First-principles data

According to PET-OMat-S+D3(BJ) (machine-learned potential), ZnAlSbTe (Cm) has a bulk modulus of 50 GPa.
According to optB86b-vdW, Ba$_4$BO$_7$ (P1) (two dopants in close proximity) (remark: doubtful: it includes the strain energy of another functional's geometry) has a pair binding energy (negative = bound) of 4.526 eV.
At the HSE06 level, neutral Mn on the Co site (Mn$_\text{Co}$) in Co$_2$Mn$_3$O$_8$ (C2/m) (26-atom supercell) shows an average outward displacement of the defect's nearest neighbors of 0.039 angstrom and a largest displacement of a host atom of 0.065 angstrom.
According to r²SCAN+rVV10, the (010) surface of SrTa$_2$O$_6$ (C2/m) (3.9 Å thick layer) has an EA of 3.46 eV.